Calculated properties

HCOOH adsorbed on the Mo(321) surface precovered with 3.0 × 10^14 (CH<sub>3</sub>)<sub>3</sub>CN/cm², 1.67 nm² cell by optB88-vdW//rev-vdW-DF2 (remark: the same calculation in rev-vdW-DF2 missed its lab check on clean surfaces; the layer rearranges into a lower form than its reference; the search may have missed a lower arrangement of the layer) -> adsorption energy ΔE<sub>ads</sub> (exothermic negative) -1.47 eV
H<sub>2</sub> adsorbed on an aluminum-terminated Al<sub>3</sub>Ta(110) slab precovered with 2.9 iodine atoms per nm², 1.4 nm² cell by r²SCAN+rVV10//rev-vdW-DF2 (remark: the same calculation in rev-vdW-DF2 missed its lab check on clean surfaces) -> adsorption energy ΔE<sub>ads</sub> (exothermic negative) -0.05 eV, change in E<sub>ads</sub> with respect to the pristine surface (positive = less strongly bound) 0.00 eV
N2O adsorbed on Ir(111) precovered with 1.9 (MeCp) per nm², 1.61 nm² cell by RPBE//rev-vdW-DF2 (remark: the same calculation in rev-vdW-DF2 missed its lab check on clean surfaces) -> adsorption energy ΔE<sub>ads</sub> (exothermic negative) 0.12 eV
SiH<sub>3</sub>N(CH<sub>3</sub>)<sub>2</sub> adsorbate on the Ni/Si-terminated NiSi(111) surface carrying 1.9 C2H5C5H4 per nm², 1.54 nm² cell by RPBE//rev-vdW-DF2 (remark: the same calculation in rev-vdW-DF2 missed its lab check on clean surfaces) -> adsorption energy ΔE<sub>ads</sub> (exothermic negative) 0.60 eV
SiHMe3 adsorbed on Si(111), with one Cl on each top Si atom, coverage 0.87 per nm², intact by HSE06-D3//r²SCAN+rVV10 (remark: not checked against measurements) -> adsorbate binding energy E<sub>b</sub> (more negative = stronger binding) -0.34 eV
SiBrI<sub>3</sub> adsorbed on the Si-terminated Mo<sub>5</sub>Si<sub>3</sub>(110) surface by RPBE//rev-vdW-DF2 (remark: the same calculation in rev-vdW-DF2 missed its lab check) -> adsorption energy ΔE<sub>ads</sub> (exothermic negative) -0.68 eV, formation energy relative to HBr(g), SiH<sub>4</sub>(g), HI(g) and H<sub>2</sub>(g) -3.07 eV
ZnEt2 adsorbed on GaN(0001), with three F for every four top Ga atoms, coverage 0.95 per nm², intact by RPBE-D3//r²SCAN+rVV10 (remark: not checked against measurements; the slab has an unscreened polarization field; at best metastable, as a reacted form is lower in r2SCAN+rVV10; a bond of the surface opens) -> adsorbate binding energy E<sub>b</sub> (more negative = stronger binding) -1.79 eV
Si-precovered Ru(10-15) (5.9 Si per nm²) with adsorbed RuO<sub>4</sub>, 1.35 nm² cell by rev-vdW-DF2 (remark: this method missed its lab check on clean surfaces) -> adsorption energy ΔE<sub>ads</sub> (exothermic negative) -6.63 eV